hybrid DFT (HSE06) predicts that a vanadium atom occupying a Zr lattice site in monoclinic ZrO₂ (space group P2₁/c) (charge 0, spin 1/2, about C1 symmetry, nucleus: Zr with 7 O at 2.04 to 2.29 Å, 3.15 Å from the atom with the most spin) (remark: hardly checked against measurements for such a metal; the isotropic part is numerically unsure by about 3 MHz; the isotropic part lacks core polarization) has an A(⁹¹Zr) principal value (smallest in magnitude) of -13.5 MHz, a ⁹¹Zr principal hyperfine coupling constant of intermediate magnitude of -14.3 MHz and a ⁹¹Zr principal hyperfine coupling constant of largest magnitude of -17.1 MHz.

hybrid DFT (HSE06) gives Si on Hf's site next to W on Hf's site in HfZrO4 (space group Pc) (polar orthorhombic phase, Hf and Zr in alternate (001) planes, charge -1, spin 3/2, about C1 symmetry, nucleus: Zr with 7 O at 2.05 to 2.28 Å, 3.42 Å from the atom with the most spin) (remark: hardly checked against measurements for such a metal; the isotropic part is numerically unsure by about 3 MHz; the isotropic part lacks core polarization) an A(⁹¹Zr) principal value (smallest in magnitude) of -3.81 MHz, a ⁹¹Zr principal hyperfine coupling constant of intermediate magnitude of -4.36 MHz and a ⁹¹Zr principal hyperfine coupling constant of largest magnitude of -4.96 MHz.

hybrid DFT (HSE06) gives an In–Zr defect pair (In_Hf–Zr_Hf) in monoclinic HfO₂ (charge +1, spin 1, about C1 symmetry, nucleus: Zr with 7 O at 2.04 to 2.22 Å, part of the defect, 2.15 Å from the atom with the most spin) (remark: the isotropic part is numerically unsure by about 3 MHz; the isotropic part lacks core polarization) an A(⁹¹Zr) principal value (smallest in magnitude) of 4.60 MHz, a ⁹¹Zr principal hyperfine coupling constant of intermediate magnitude of 5.27 MHz and a ⁹¹Zr principal hyperfine coupling constant of largest magnitude of 5.67 MHz.